B3LYP-D4/C-PCM with no outer waters gives the [Mg(C₂H₄O₇P₂)(H₂O)₄]²⁻ anion in water (octahedral, singlet, ligand bound by 2 phosphoryl O, protonated at alcohol O; ligand, in any protonation state: 1-hydroxyethane-1,1-diphosphonate) a bond length from Mg to the ligand's phosphoryl O of 2.036 Å, a shortest bond length from Mg to water of 2.117 Å and a longest bond length from Mg to water of 2.130 Å.